According to harmonic transition-state theory on optB88-vdW//rev-vdW-DF2, the step in which adsorbed WHCl5 and adsorbed H react to give adsorbed WCl5 and adsorbed H2 on W(110) (remark: the same calculation in rev-vdW-DF2 missed its lab check on barriers; only an estimate, as no saddle converged) has a lg(k_rev/s⁻¹) at 300 °C, site-normalised, unit coverages of -5.5.

At the ωB97M-V/C-PCM//B3LYP-D4 level, H3O⁺-assisted Si–O bond scission of Si(OH)3-OH by aqueous H3PO4 (3 extra explicit H2O, [preassociated etchant] = 1 M, associative mechanism) (remark: this method missed its lab check) shows an activation free energy at 25 °C (largest rise from the reactants or any earlier minimum) of 47.9 kJ mol⁻¹ and a log₁₀(k_TST/s⁻¹) per bond (25 °C, [preassociated etchant] = 1 M) of 4.4.

At the r²SCAN level, an O atom (bonded to 1 In, 1 Ga and 2 Zn; 3.63 Å from the defect) at an O vacancy (charge 0; the missing O was bonded to 1 In and 3 Zn; nearest metals In at 1.4 Å, Zn at 1.7 Å, Zn at 2.1 Å, Zn at 2.4 Å and Ga at 3.7 Å) in amorphous InGaZnO4 (cooled at 270 K/ps) (remark: not checked against measurements; a learned potential made the glass; with the core hole its sign may differ) shows an O 1s BE shift (initial state only) vs. mean O BE of the defect-free film of 0.92 eV and a defect-induced initial-state shift in the O 1s binding energy of the same atom of 0.06 eV.

At the DD-PBE0 on HSE06 geometries level, interstitial H next to interstitial H in MgO (Fm-3m) (charge +1, spin 1/2, about D2h symmetry, nucleus: Mg with 6 O at 2.06 to 2.14 Å and 1 H at 2.31 Å, 2.14 Å from the atom with the most spin, mean of 4 alike) (remark: this charge is never the stable one; the isotropic part lacks core polarization) shows a ²⁵Mg Fermi contact term a_iso of 0.99 MHz and a b(²⁵Mg) = (A∥ − a)/2 of -0.15 MHz.

At the HSE06 level, Fe interstitial inside the layer of free-standing monolayer 2H-MoTe2 (remark: such values missed their lab check) shows an ε(2+/+) − Ev of -0.39 eV, an Ec − ε(2+/+) of 1.95 eV, an ε(+2/+1) vs. vacuum of -5.60 eV, an ε(+/0) − Ev of 0.50 eV, a donor ionization energy (+/0) of 1.07 eV and an ε(+1/0) vs. vacuum of -4.72 eV.

At the RPBE//rev-vdW-DF2 level, the reaction cyclo[C(CCH2)CCHCHCH]* → cyclo[CCCHCHCH]* + CH2C* on Ru/Si-terminated CsCl-type RuSi(110) (remark: not checked against measurements) shows a reaction energy for separately adsorbed reactants and products of 0.78 eV.

According to r2SCAN+rVV10, the reaction SiCl2(g) + H* → SiHCl2* (insertion in a surface bond) at a surface Si atom on H-terminated Si0.5Ge0.5(001)-(2×1), pseudomorphically strained to Si (−2.0%) (surface cell area 2.36 nm²) (remark: one random arrangement of the alloy) has a change in activation energy on including ZPE, with the adsorbed state as the initial state of -0.02 eV, a zero-point energy correction to the transition-state energy relative to the separated reactants of 0.00 eV, a ZPE(adsorbed state before reaction) − ZPE(separated reactants) of 0.01 eV and a change in zero-point energy from the separated reactants to the product of 0.07 eV.

At the r2SCAN+rVV10 level, H2S on clean amorphous Al2O3 (coverage 0.90 per nm², reacted: split into SH (on Al) and H (on O), 1 S-H bond opened) (remark: not checked against measurements; one small patch, and a learned potential made the glass; other products may be lower) shows an E_ads for reactive adsorption from the gas phase (negative if exothermic) of -1.78 eV.

At the RPBE on rescaled r2SCAN geometries level, O at a vacancy trap on the Al sublattice of Mo-Al compound Mo3Al (Pm-3n, #223) (O neighboring 4 Mo, incl. Al vacancy formation, μ_O from H2O with H2 as product, μ_Al from pure Al) (remark: not checked against measurements) shows a solution energy without ZPE correction of 4.60 eV and an E_sol incl. r2SCAN ZPE of 4.39 eV.

According to PBEsol, the Mg-Tl compound Mg5Tl2 (Ibam, #72) (r²SCAN meta-GGA geometry, axes labelled b, a, c from longest to shortest) has an average Fermi velocity of 8.69 ×10⁵ m/s.

At the r2SCAN on r2SCAN+rVV10 geometries level, the adsorbed product of the step O-H* + O-SiCl3* → (O)2SiCl2* + HCl (earlier: SiCl4 binds at O-H and loses Cl as HCl) on OH-terminated amorphous SiO2 (4.1 OH nm⁻²) (0.69 nm⁻² coverage) (remark: one small patch, and a learned potential made the glass; the surface is metastable, as it has a lower form; the product may have lower forms) shows a ΔVL on adsorption with respect to the adsorbate-free substrate of 0.18 eV.

At the RPBE//r2SCAN+rVV10 level, the reaction Si2H6(g) + H* → Si2H5* + H2(g) (exchange with a surface group; the molecule's Si atom gives one of its own H atoms to the leaving group, and takes the surface's) at a surface Si atom on H/Si(111) (1.15 nm² surface cell) (remark: not checked against measurements) shows an energy barrier relative to the adsorbed reactants of 2.08 eV, a relative energy of the TS (separated reactants = 0) of 2.20 eV, a reverse barrier height measured from the adsorbed product state of 2.07 eV and an overall kinetic barrier (largest E_later − E_earlier over all pairs of states, counting desorption) of 2.20 eV.